Calculated properties

Compound & Space group & Case & Method & Work function [eV] \\
\hline
tetragonal TiGaAl(001) surface & No. 141 & 12.0 Å film & DFT-HSE06 & 4.2 \\
cubic Mg$_2$NbIr(110) surface & No. 216 & 4.5 Å film & DFT-r2SCAN & 3.7 \\
Fe5Ge & P-3m1 & (11-20) surface, 8.0 Å film & DFT-r2SCAN & 4.7 \\
rhombohedral RuIr$_3$(10$\bar{1}$0) surface & No. 166 & 7.8 Å film & DFT-PBEsol & 5.2 \\
TiNb3C3 & R3m & (11-20) surface, 4.6 Å film & HSEsol & 3.6 \\
monoclinic TlInSe(100) surface & No. 12 & 21.6 Å film & DFT-PBEsol & 3.5 \\
orthorhombic Ti$_3$Ru(100) surface & No. 71 & 9.2 Å film & r2SCAN+SOC & 3.4 \\
epsilon-Ti$_2$N(001) surface & - & 6.0 Å film & BLYP & 2.2 \\
rhombohedral LaBr$_2$ & No. 160 & 2D sheet, 4 layers & BEEF-vdW & 4.3 \\
orthorhombic VW$_2$Si$_6$(001) surface & No. 21 & 12.9 Å film & r2SCAN+SOC & 4.3 \\
monoclinic Pd$_4$CuIn(110) surface & No. 12 & 10.4 Å film & DFT-PBEsol & 4.8 \\
YPdGa2 & Cmcm & (010) surface, 15.0 Å film & DFT-r2SCAN & 3.3 \\